GW (G₀W₀@PBE) run on InGaP2 [P3m1] finished: calculated bandgap = 1.37 eV [observed: Ga0.5In0.5P (alloy, F-43m): band gap 1.85 eV (direct)]
HSE06@PBE run on BaCaZr₂O₆ [Cmmm] finished: calculated bandgap = 5.01 eV
DFT-PBE run on InB2AlP4 [Amm2], +1% uniaxial strain along [001] finished: calculated bandgap = 0.43 eV
DFT-PBE run on NiPt₃Si₄ [Pm] finished: calculated bandgap = 0.00 eV
DFT (LDA) run on BaLaBiI8 [C2] finished: calculated bandgap = 1.12 eV
optB88-vdW run on MgSnO₂ [Pm], at p = 7.5 GPa finished: calculated bandgap = 0.95 eV
PW91 run on sodium iron trifluoride [Cmcm], AFM stacking of FM (110) layers finished: calculated bandgap = 0.21 eV
PW91 run on Li₂MgC₂O₆ [R3̄] finished: calculated bandgap = 4.56 eV